r2SCAN+D3(BJ) run on SnVHfS6 [R3, rhombohedral] finished: calculated band gap = 0.0 eV
r²SCAN run on CuSbN2 [I-42d, tetragonal] finished: calculated band gap = 0.0 eV